First-principles data

| Crystal | Space group | Case | Functional | Remark | Result |
|---|---|---|---|---|---|
| LiCaCoH₆ | F-43m | (1 1 0) surface plane, 7.1 Å thin film | HSE06 | - | surface energy 0.59 J/m2 |
| SrCuCrAs2 | I-4m2 | - | r2SCAN+rVV10 | - | density of states within about 0.4 eV of the Fermi level 0.378 states/eV per atom; spin polarisation near the Fermi level 90.77 %; largest spin moment on one atom 3.186 μB |
| La₁₂Y₃In | P4/mmm | neutral antisite La on the Y sublattice (site 1 of 2), 32-atom simulation cell | r2SCAN+SOC | - | density of states within about 0.4 eV of the Fermi level 1.403 states/eV per atom |
| YHfPt6 | P4/mmm | neutral Pt vacancy (next to 8 Pt and 4 Y), 32-atom cell | r2SCAN+SOC | - | density of states within about 0.4 eV of the Fermi level 0.481 states/eV per atom |
| Al₆PAs₄Sb | Pm | Te replacing Sb, 1/4 substitution | LDA | - | calculated widest gap near the Fermi level 0.994 eV; calculated gap between filled and empty levels 0.000 eV |
| In₄AlP₄Sb | I-4m2 | - | PBEsol | - | shear modulus (Hill average) 30.13 GPa; Young's modulus (Hill average) 78.16 GPa; elastic constant C11 113.7 GPa; elastic constant C12 30.40 GPa; elastic constant C13 50.40 GPa |
| CoPd3Zr2Si4 | C222 | - | PBEsol | - | energy of mixing from Co2ZrSi2 and Pd2ZrSi2 in the I4/mmm structure 25.53 meV/atom; Poisson's ratio (Hill average) 0.316; longitudinal speed of sound in a polycrystal 6.096 km/s; transverse speed of sound in a polycrystal 3.160 km/s; elastic Debye temperature 427.5 K |
| NiTeO₄ | Imma | neutral O vacancy (next to 1 Ni and 2 Te), 24-atom simulation cell | r2SCAN+rVV10 | not the ground state | calculated widest gap near the Fermi level 1.357 eV; calculated gap between filled and empty levels 1.357 eV |
| ScIn₂Al₂N₅ | Imm2 | Cd replacing Al, 1/10 substitution | DD-RSH-CAM | - | calculated gap between filled and empty levels 1.771 eV; net spin moment of the cell 1 μB; largest spin moment on one atom 0.612 μB |
| HfMnIr₂ | Fm-3m | (1 1 0) surface plane, 6.7 Å thin film | PBEsol+DMFT | - | largest lasting moment of a d shell in the paramagnet 4.106 μB; largest instantaneous moment of a d shell 4.188 μB |
| double perovskite NaLa₂RuO₆ | - | Rh replacing Ru, 1/4 substitution | optB88-vdW | not the ground state; doubtful: the moment doesn't fit the electron count, so bands are partly filled on this k-mesh | net spin moment of the cell 10.66 μB; largest spin moment on one atom 1.784 μB |
| Cu2HgI4 | P-42m | S substituting for I, 1 in 16 | vdW-DF3-opt1 | doubtful: it includes the strain energy of another functional's geometry | substitution energy 0.66 eV |